First-principles data

formula; space group; method; volume per atom [Å³ per atom]
LiAcBiH; P3m1; r²SCAN; 22
KSr2RuO5; Immm; r²SCAN; 15
YAg5; F-43m; r²SCAN; 19
KHgCo2Cl8; P-1; r²SCAN+U+rVV10; 25